First-principles data

With transition-state theory on rev-vdW-DF2//r2SCAN+rVV10, we obtain for the reaction [C4H9S]* + CCTBA → [C4H9S]Co2(CO)5(C6H10)* + CO (CCTBA = dicobalt hexacarbonyl tert-butylacetylene) at a full inhibitor layer of butanethiol (bound by BuSH → C4H9S* + ½ H2; 5.6 per nm²), less one molecule per cell, on TiN (100), bare (A = 1.78 nm², P = 10 Pa) (remark: not checked against measurements; a structure isn't fully relaxed; from a constrained structure, not a true saddle; its electronic state is in doubt; the final products' energy is unknown; the reference layer relaxed to a lower form; with estimated vibrations) a log10 of the net turnover frequency in s⁻¹ at 150 °C, neglecting competing reactions of -53.6, a log10 of the net turnover frequency in s⁻¹ at 250 °C, neglecting competing reactions of -43.8 and a log10 of the net turnover frequency in s⁻¹ at 350 °C, neglecting competing reactions of -37.1.
With transition-state theory on r2SCAN+rVV10, we obtain for the reaction O-[C5H13O2Si]* + Hf(NEtMe)4 → O-Hf(NEtMe)3* + [C5H13O2Si]NEtMe* (Hf(NEtMe)4 = tetrakis(ethylmethylamido)hafnium) at a full inhibitor layer of trimethoxy(propyl)silane (bound by Si(nPr)(OMe)3 + H* → SiC5H13O2* + CH4O; 2.5 per nm²), less one molecule per cell, on amorphous HfO2 film surface with an areal OH density of 6.7/nm² (A = 1.19 nm², P = 10 Pa) (remark: not checked against measurements; a by-product's leaving isn't counted; an unconfirmed saddle; crowded by its periodic images; one patch of a glass that a learned potential made; other bonds change too; the product can fall back, so it assumes a further step that takes 1 s; with estimated vibrations) a log10 of the net turnover frequency in s⁻¹ at 150 °C, neglecting competing reactions of -18.8, a log10 of the net turnover frequency in s⁻¹ at 250 °C, neglecting competing reactions of -18.7 and a log10 of the net turnover frequency in s⁻¹ at 350 °C, neglecting competing reactions of -18.7.
Calculations on the reaction [C4H9O3P]H* + Hf(MeCp)2Me(OMe) → [C4H9O3P]Hf(MeCp)2(OMe)* + CH4 (Hf(MeCp)2Me(OMe) = methoxo(methyl)bis(methylcyclopentadienyl)hafnium) at a full inhibitor layer of butylphosphonic acid (bound by BuPO3H2 + OH* → PC4H10O3* + H2O; 3.4 per nm²) on amorphous SiO2 film surface with an areal OH density of 4.1/nm² (A = 1.45 nm², P = 10 Pa) with transition-state theory on HSE06-D3(BJ)//r2SCAN+rVV10 (remark: not checked against measurements; a spectator ligand has slipped on or left its metal; from a constrained structure, not a true saddle; one patch of a glass that a learned potential made; the separated products may be too high; the slab has a lower form; the top may be a constrained point on the way into the layer; with estimated vibrations) yield a log10 of the net turnover frequency in s⁻¹ at 150 °C, neglecting competing reactions of -11.3, a log10 of the net turnover frequency in s⁻¹ at 250 °C, neglecting competing reactions of -9.7 and a log10 of the net turnover frequency in s⁻¹ at 350 °C, neglecting competing reactions of -8.6.
With transition-state theory on optB88-vdW//r2SCAN+rVV10, we obtain for the reaction [C4H9S]* + Ta(NtBu)(NMe2)3 → NMe2* + [C4H9S]Ta(NtBu)(NMe2)2 (Ta(NtBu)(NMe2)3 = (tert-butylimido)tris(dimethylamido)tantalum) at a full inhibitor layer of butanethiol (bound by BuSH → C4H9S* + ½ H2; 6.1 per nm²) on bare W(110) surface (A = 1.48 nm², P = 10 Pa) (remark: not checked against measurements; an inhibitor lifts off the surface, over an unknown barrier; from a constrained structure, not a true saddle; the final products' energy is unknown; with estimated vibrations) a log10 of the net turnover frequency in s⁻¹ at 150 °C, neglecting competing reactions of -107.1, a log10 of the net turnover frequency in s⁻¹ at 250 °C, neglecting competing reactions of -87.9 and a log10 of the net turnover frequency in s⁻¹ at 350 °C, neglecting competing reactions of -74.9.
Calculations on the reaction Hf(MeCp)2Me2 → C14H19Hf* + H* (by C-H scission; Hf(MeCp)2Me2 = dimethylbis(methylcyclopentadienyl)hafnium) at a full inhibitor layer of (dimethylamino)trimethylsilane (bound by SiMe3(NMe2) → SiC5H14N* + ½ H2; 1.9 per nm²) on bare Ru(0001) surface (A = 1.57 nm², P = 10 Pa) with transition-state theory on rev-vdW-DF2//r2SCAN+rVV10 (remark: not checked against measurements; assumes that the H is carried off; the inhibitors move aside, over an unknown barrier; with estimated vibrations) yield a log10 of the net turnover frequency in s⁻¹ at 150 °C, neglecting competing reactions of -10.8, a log10 of the net turnover frequency in s⁻¹ at 250 °C, neglecting competing reactions of -9.4 and a log10 of the net turnover frequency in s⁻¹ at 350 °C, neglecting competing reactions of -8.4.
With transition-state theory on r2SCAN+rVV10, we obtain for the reaction [C2H3O2]* + Ru(chd)(CO)3 → [C2H3O2]Ru(chd)(CO)2* + CO (Ru(chd)(CO)3 = tricarbonyl(1,3-cyclohexadiene)ruthenium) at a full inhibitor layer of acetic acid (bound by AcOH → C2H3O2* + ½ H2; 6.7 per nm²) on bare Cu(111) surface (A = 1.48 nm², P = 10 Pa) (remark: not checked against measurements; an unconfirmed saddle; with estimated vibrations) a log10 of the net turnover frequency in s⁻¹ at 150 °C, neglecting competing reactions of -21.7, a log10 of the net turnover frequency in s⁻¹ at 250 °C, neglecting competing reactions of -17.6 and a log10 of the net turnover frequency in s⁻¹ at 350 °C, neglecting competing reactions of -14.8.
Calculations on the reaction Si-H* + Hf(NEtMe)4 → Si-Hf(NEtMe)3* + HNEtMe (Hf(NEtMe)4 = tetrakis(ethylmethylamido)hafnium) on Si(110) covered by a monolayer of hydrogen (one atom bound to each uppermost Si) (A = 1.25 nm², P = 10 Pa) with transition-state theory on rev-vdW-DF2//r2SCAN+rVV10 (remark: this method missed its lab check on sticking probabilities; a higher saddle may lie on the way; crowded by its periodic images) yield a log10 of the net turnover frequency in s⁻¹ at 150 °C, neglecting competing reactions of -3.5, a log10 of the net turnover frequency in s⁻¹ at 250 °C, neglecting competing reactions of -3.4, a log10 of the net turnover frequency in s⁻¹ at 350 °C, neglecting competing reactions of -3.3 and a log10 of the net turnover frequency in s⁻¹ at 450 °C, neglecting competing reactions of -3.2.